{"compound": "rhombohedral K₄BePAs(112̄0) slab", "space_group": "No. 160", "system": "film 8.5 angstroms in thickness", "method": "RPBE+D3", "remark": "doubtful: it includes the strain energy of another functional's geometry", "surface energy σ [J m-2]": 0.4}
{"compound": "monoclinic Mg₂HgZn₃O₆", "space_group": "No. 5", "method": "PBEsol", "heat of formation [eV atom⁻¹]": -1.7}
{"compound": "chalcopyrite CdGeAs₂", "method": "HSE06+D3(BJ)", "computed min. direct gap [eV]": 0.452, "experiment": "band gap = 0.53 eV (chalcopyrite, 298 K)"}
{"compound": "SrMg₂ Laves phase", "system": "Zr_Sr, doped with 25% zirconium", "method": "r2SCAN", "average DOS within approximately ±0.4 eV of the Fermi level [states/eV per atom]": 0.832}
{"compound": "Cs3LaLu2S6", "space_group": "C2/m", "method": "PBEsol", "atomic volume [Å³/atom]": 28}
{"compound": "wurtzite GaSb(112̄0) slab", "space_group": "No. 186", "system": "film 6.5 angstroms in thickness", "method": "PBEsol", "CBM depth below vacuum [eV]": 4.5, "experiment": "GaSb (zinc blende, F-43m): electron affinity = 4.06 eV"}
{"compound": "trigonal Sn₃TiS₄Se₄", "space_group": "No. 156", "method": "LDA", "computed gap between the highest occupied and lowest unoccupied levels [eV]": 0.163}
{"compound": "orthorhombic PdNiGe₂(010) slab", "space_group": "No. 26", "system": "film 12.0 angstroms in thickness", "method": "PBEsol", "WF [eV]": 4.4}
{"compound": "PbS", "system": "(110) thin film, approx. thickness 8 Å, Ge instead of the outermost Pb", "method": "LDA", "VBM depth below vacuum [eV]": 5.5}
{"compound": "tetragonal LaYSi(100) slab", "space_group": "No. 139", "system": "film 6.7 angstroms in thickness", "method": "optB88-vdW", "remark": "doubtful: it includes the strain energy of another functional's geometry", "surface energy σ [J m-2]": 1.2}
{"compound": "orthorhombic Ti₂CN", "space_group": "No. 59", "method": "PET-OMAD-S (machine-learned potential)", "heat of formation [eV atom⁻¹]": -1.5}
{"compound": "tetragonal Co₂Pd(110) slab", "space_group": "No. 139", "system": "film 7.5 angstroms in thickness", "method": "MEAM (force field)", "surface energy σ [J m-2]": 2.1}